DFT results

formula, symmetry, functional, volume per atom [A^3/atom]
Ca1 Li2 S4 Si4, P-3m1, HSEsol, 20.0
Mo2 Si1 Tc1, P42/mmc, r2SCAN, 14.3
Ba1 Cu1 K3 Pr4 S8 Se1, Pmm2, r²SCAN+rVV10, 28.7
Li3Ti2O5, Immm, r²SCAN+U, 8.7
Ga1 In1 Mg1 N4 Sn1, Pc, r²SCANh, 13.5
Ga2 O9 Tb4, P21/c, r2SCAN, 14.2
W4Al3B4, Immm, r²SCAN+rVV10, 11.4
Ba3 Mn3 O10 Pb1, Cmc21, r2SCAN, 13.9
I3 Nb1 S1, Pna21, r²SCAN+D4, 40.0
Bi3 Ge2 O18 Pd1 Sb3, P312, r²SCAN+rVV10, 12.8
FeGaRh2O6, Pc, r²SCAN+U, 9.9
O7 Sb2 Th1, Imma, HSE06, 13.6